amorphous SiO<sub>2</sub> with 4.1×10¹⁴ OH/cm², bis(cyclopentadienyl)ruthenium adsorbed on a full inhibitor layer of bis(dimethylamino)dimethylsilane (bound by SiMe2(NMe2)2 + H* → SiC4H12N* + C2H7N; 2.1 per nm²), at a gas pressure of 10 Pa, in a 1.45 nm² simulation cell; transition-state theory on r2SCAN+rVV10 (remark: not checked against measurements; one patch of a glass that a learned potential made; the slab has a lower form; with estimated vibrations); log10 of the equilibrium fractional coverage by the intact molecule, ignoring reactions (250 °C): -6.3